| Compound | System | Functional | Length of the new Si-Cl bond in the product [Å] | Length of the new Si-H bond in the product [Å] |
|---|---|---|---|---|
| Si(100)-(2×1), with one Cl on each dimer atom | etch step (*Si)2(*SiCl)SiCl + HCl(g) → (*Si)2SiCl2 + *SiHCl (HCl breaking the Si-Si dimer bond; biaxially strained by +2%), 1.23 nm² cell | r2SCAN+rVV10 | 2.06 | 1.50 |